Task: estimate the DFT-PBE result for a 2D slab of MoS2 (ε_biax = +2% in plane).
Answer: E_vac − E_VBM 5.8 eV

Task: estimate the DFT (r2SCAN) result for a 2D slab of GeSb2Te4 (remark: doubtful).
Answer: E_vac − E_VBM 4.7 eV

Q: What does DFT-PBEsol give for a 2D slab of SnSe (remark: doubtful: the k-points may have missed a band edge, or a crossing of bands)?
A: The E_vac − E_VBM is 4.2 eV.

Task: estimate the HSE06@PBE result for a 2D slab of PtO2.
Answer: E_vac − E_VBM 8.0 eV

Q: What does PBE+D3(BJ) give for a sheet of CdInAlO4 (remark: doubtful)?
A: The E_vac − E_VBM is 4.8 eV.

Task: estimate the DFT-PBEsol result for a 2D slab of PtSe2 (in the ZrSe2 lattice).
Answer: E_vac − E_VBM 5.7 eV

Task: estimate the DFT-PBEsol result for a 2D slab of W3MoS2Se6 (ε_biax = -1% in plane) (remark: doubtful).
Answer: E_vac − E_VBM 5.4 eV

Q: What does MS2 give for a sheet of HfS2?
A: The E_vac − E_VBM is 6.7 eV.

Task: estimate the DFT (r2SCAN) result for a 2D slab of InI (ε_biax = +1.6% in plane).
Answer: E_vac − E_VBM 5.0 eV

Task: estimate the DFT-PBEsol result for a sheet of ZrSSe (remark: doubtful).
Answer: E_vac − E_VBM 5.7 eV

Q: What does DFT-PBEsol give for a 2D slab of ZrHfSeS3O2 (ε_biax = +2% in plane) (remark: doubtful)?
A: The E_vac − E_VBM is 5.4 eV.

Q: What does revTPSS give for a 2D slab of MoWSe4?
A: The E_vac − E_VBM is 5.3 eV.

Task: estimate the hybrid DFT (HSE06) result for a 2D slab of GaInSeTe (remark: doubtful).
Answer: E_vac − E_VBM 5.9 eV

Q: What does DFT (r2SCAN) give for a 2D slab of Mo2SSe3 (ε_biax = -1.5% in plane) (remark: doubtful)?
A: The E_vac − E_VBM is 5.8 eV.

Q: What does DFT-PBEsol give for a 2D slab of In2SeS (remark: doubtful)?
A: The E_vac − E_VBM is 6.3 eV.

Task: estimate the HSE06@PBE result for a 2D slab of Bi2Te3 (+1% uniaxial strain along the shortest lattice vector).
Answer: E_vac − E_VBM 5.6 eV